Computed values

| Crystal | Case | Theory | Remark | Result |
|---|---|---|---|---|
| (101)-oriented α-cristobalite SiO<sub>2</sub> with 4.9 single surface silanol groups per square nanometer | etch step (*O)2(*S)SiF + HF(g) → (*O)2SiF2 + *SH (HF breaking the Si-S back bond; S in place of one of the site's O neighbours), 1.63 nm² cell | HSE06-D3(BJ)//r²SCAN+rVV10 with a CCSD(T) cluster correction | r2SCAN+rVV10 missed its lab check on barriers; a higher saddle may lie on the way | E<sub>act</sub> (adsorbed reactants → TS) 1.94 eV; transition-state energy relative to the separated reactants 1.25 eV; reverse activation barrier 1.37 eV |
| chlorine-terminated Si(110) surface | reaction P(SiH3)3(g) + Cl* → P(SiH3)2* + SiH3Cl(g) (exchange with a surface group; the two bonds swap partners) at a surface Si atom, 1.25 nm² cell | RPBE//r²SCAN+rVV10 | not checked against measurements; includes the strain of a crowded layer; the saddle may be that of another motion | barrier height referenced to the adsorbed state 4.83 eV; transition-state energy relative to the separated reactants 5.04 eV; E<sub>b</sub>,rev referenced to the adsorbed products 3.73 eV; ΔE‡_overall, largest rise from any state to a subsequent one, desorption step included 5.04 eV |